[Boltzmann equation in r²SCAN+rVV10] cubic silver tin phosphide Ag3Sn5P6 in I-43m, temperature: 300: average frequency-normalised phonon linewidth at 300 K (Boltzmann transport, r2SCAN) = 4.52 %
[Boltzmann equation in r²SCAN+rVV10] AgBiSe2 in Fd-3m, temperature: 300: average frequency-normalised phonon linewidth at 300 K (Boltzmann transport, r2SCAN) = 11.69 %
[Boltzmann equation in r²SCAN] ZnCoS2 in I-42d, temperature: 300: average frequency-normalised phonon linewidth at 300 K (Boltzmann transport, r2SCAN) = 1.38 %, fraction of the phonon thermal conductivity carried by interband tunneling at 300 K (r2SCAN BTE) = 0.77 %
[Boltzmann equation in r²SCAN+rVV10] monoclinic Sb2Se3 in P2_1/m, temperature: 300: average frequency-normalised phonon linewidth at 300 K (Boltzmann transport, r2SCAN) = 10.81 %
[Boltzmann equation in r²SCAN] trigonal cesium palladium carbide Cs2PdC2 in P-3m1, temperature: 300: average frequency-normalised phonon linewidth at 300 K (Boltzmann transport, r2SCAN) = 4.13 %, fraction of the phonon thermal conductivity carried by interband tunneling at 300 K (r2SCAN BTE) = 3.96 %
[Boltzmann equation in r²SCAN] tetragonal ordered Zr0.5Ti0.5RuRhAl in I-42d: average frequency-normalised phonon linewidth at 300 K (Boltzmann transport, r2SCAN) = 0.40 %
[Boltzmann equation in r²SCAN] Ag2MoO4 in Fd-3m, temperature: 300: average frequency-normalised phonon linewidth at 300 K (Boltzmann transport, r2SCAN) = 15.86 %
[Boltzmann equation in r²SCAN] tetragonal sodium mercury indium telluride NaHg2InTe4 in I-4, temperature: 300: average frequency-normalised phonon linewidth at 300 K (Boltzmann transport, r2SCAN) = 8.79 %
[Boltzmann equation in r²SCAN+rVV10] orthorhombic lithium yttrium tin telluride LiYSnTe3 in Imm2, temperature: 300: average frequency-normalised phonon linewidth at 300 K (Boltzmann transport, r2SCAN) = 19.65 %
[Boltzmann equation in r²SCAN+rVV10] Tl2GeTe4 in Pnma, temperature: 300: average frequency-normalised phonon linewidth at 300 K (Boltzmann transport, r2SCAN) = 11.73 %
[Boltzmann equation in r²SCAN+rVV10] Cd2AuGaTe4 in I-4, temperature: 300: average frequency-normalised phonon linewidth at 300 K (Boltzmann transport, r2SCAN) = 8.08 %
[Boltzmann equation in r²SCAN] monoclinic BGdO5Si in P2_1/c, temperature: 300: average frequency-normalised phonon linewidth at 300 K (Boltzmann transport, r2SCAN) = 1.19 %, fraction of the phonon thermal conductivity carried by interband tunneling at 300 K (r2SCAN BTE) = 4.65 %
[Boltzmann equation in r²SCAN] orthorhombic vanadium sulfide VS in Pmmn, temperature: 300, grain: 20: average frequency-normalised phonon linewidth at 300 K (Boltzmann transport, r2SCAN) = 0.93 %, fraction of the phonon thermal conductivity carried by interband tunneling at 300 K (r2SCAN BTE) = 0.69 %
[Boltzmann equation in r²SCAN+rVV10] tetragonal technetium fluoride TcF4 in I4/mmm, temperature: 300: average frequency-normalised phonon linewidth at 300 K (Boltzmann transport, r2SCAN) = 2.52 %, fraction of the phonon thermal conductivity carried by interband tunneling at 300 K (r2SCAN BTE) = 4.40 %
[Boltzmann equation in r²SCAN] tetragonal technetium aluminum germanide TcAlGe in P4/mmm, temperature: 300: average frequency-normalised phonon linewidth at 300 K (Boltzmann transport, r2SCAN) = 0.63 %, fraction of the phonon thermal conductivity carried by interband tunneling at 300 K (r2SCAN BTE) = 0.99 %
[Boltzmann equation in r²SCAN+rVV10] hexagonal mercury tungsten selenide HgWSe2 in P-6m2, temperature: 300: average frequency-normalised phonon linewidth at 300 K (Boltzmann transport, r2SCAN) = 14.31 %